monoclinic ZrO2 (P21/c), Pd incorporated on the Zr sublattice, μ_tot(q = 0) = 0 μB, μ_tot(q = -1) = 1 μB / HSE (remark: from an extrapolated curve; such barriers missed their lab check, and real ones can be far lower) / classical electron capture barrier at charge 0 from the configuration coordinate diagram: 0.72 eV
wurtzite GaN (P63mc), Zn on Ga's site next to a vacancy of N, net spin 0 μB at charge +2 and 1 μB at charge +1 / HSE (remark: one charge is never the lowest (negative U); from an extrapolated curve; such barriers missed their lab check, and real ones can be far lower) / classical electron capture barrier at charge +2 from the configuration coordinate diagram: 0.42 eV